First-principles data

DFT (r2SCAN) run on Ta6CN2 (P312), -0.8% biaxial strain in the (10-10) plane finished: c-axis lattice parameter = 4.883 Å, mass per unit volume = 15.58 g/cm3, ⟨d_NN⟩ = 2.149 Å, minimum first-shell distance around C = 2.153 Å, first-shell C bond distance (max.) = 2.169 Å, out-of-plane strain ε_⊥ for the (10-10) orientation = 0.592 %
DFT (PBE) run on RbYCr2O6 (P4/mmm), -2.4% uniaxial strain along [100] finished: c-axis lattice parameter = 7.471 Å, mass per unit volume = 5.567 g/cm3, ⟨d_NN⟩ = 2.047 Å, minimum first-shell distance around O = 1.857 Å, first-shell O bond distance (max.) = 1.986 Å, mean transverse strain ε_trans = 0.758 %
PBE+D3(BJ) run on Zr2SSe3 (P3m1) (remark: doubtful) finished: c-axis lattice parameter = 12.42 Å
DFT (PBEsol) run on KCoNiIn9 (P-6m2), -2.4% biaxial strain in the (10-10) plane finished: c-axis lattice parameter = 4.165 Å, mass per unit volume = 7.349 g/cm3, ⟨d_NN⟩ = 2.747 Å, minimum first-shell distance around In = 2.487 Å, first-shell In bond distance (max.) = 3.314 Å, out-of-plane strain ε_⊥ for the (10-10) orientation = 2.058 %